{"formula": "MoTiSiC₃", "sg": "P3m1", "xc": "r2SCAN meta-GGA", "crystallographic density D_x [g/cm^3]": 4.762, "avg. NN distance r_NN [Å]": 1.951, "unit-cell parameter a [Å]": 3.178, "c [Å]": 8.289, "avg. NN distance at the Mo site (4 neighbors) [Å]": 2.029}
{"formula": "CaBSbO₅", "sg": "P3₁21", "xc": "r2SCAN meta-GGA", "crystallographic density D_x [g/cm^3]": 4.149, "avg. NN distance r_NN [Å]": 1.731, "unit-cell parameter a [Å]": 7.001, "c [Å]": 7.147, "avg. NN distance at the Sb site (4 neighbors) [Å]": 1.878}